First-principles data

Q: What does CHGNet 0.3.0 (machine-learned potential) give for V2W3C2N3 (Pm) (+3% (001) biaxial strain, out-of-plane dimension fixed)?
A: The elastic strain energy is 30.82 meV per atom and the average in-plane stress (σxx + σyy)/2 (tensile > 0) is 15.94 GPa.

Q: What does PBE+U give for GdPtGa (Pnma)?
A: The formation enthalpy is -1.04 eV atom⁻¹.

Q: What does SevenNet-l3i5 (machine-learned potential) give for CaSrHf2O6 (Amm2)?
A: The lowest q = 0 optical phonon frequency ν_opt (minus sign if imaginary) is -82.39 cm^-1.

Q: What does PBEsol give for a sheet of CeLaTe6 (-1% biaxial strain in its plane) (remark: doubtful)?
A: The E_vac − EF is 4.67 eV.

Task: estimate the PBE+D3(BJ) result for TlGaSSe (P-6m2).
Answer: a-axis length 3.888 Å, cell parameter along the c axis 15.88 Å, ρ 6.155 g/cm^3, average nearest-neighbour interatomic distance 2.535 Å, min. Se–1NN distance 2.509 Å and maximum first-shell bond length around selenium 2.509 Å

Q: What does PBE+D3(BJ) give for MoSeTe (R3m) ([1-100]–[11-20] shear strain: +6.75%)?
A: The calculated Eg (direct) is 1.218 eV.

Q: What does PBE give for MoSn3S8 (R-3m)?
A: The D(E) averaged from about 0.4 eV below to about 0.4 eV above EF is 0.476 states/eV per atom.

Q: What does PET-OMAD-S (machine-learned potential) give for CdRuPAs (R3m)?
A: The lowest q = 0 optical phonon frequency ν_opt (minus sign if imaginary) is 37.88 cm^-1.

Task: estimate the PBEsol result for InGaO3 (R-3) (under an applied pressure of 16 GPa).
Answer: a-axis length 5.141 Å, cell parameter along the c axis 13.64 Å, ρ 7.420 g/cm^3, average nearest-neighbour interatomic distance 1.940 Å, min. Ga–1NN distance 1.910 Å and maximum first-shell bond length around gallium 2.027 Å

Task: estimate the PET-OMat-S (machine-learned potential) result for ZrNbN2 (P4/mmm) (uniaxial strain ε = -1% along [110]).
Answer: elastic strain energy 1.780 meV per atom and uniaxial stress (+ tensile, − compressive) -5.018 GPa

Task: estimate the r2SCAN result for monoclinic magnesium tungstate ((100) plane strained biaxially by +1.6%) (remark: doubtful).
Answer: direction-averaged hole mass mh (harmonic mean) 4.008 m0

Task: estimate the r2SCAN result for InAl2P3 (P3m1) (remark: without LO-TO splitting).
Answer: highest-frequency Γ mode without LO–TO splitting 444 cm^-1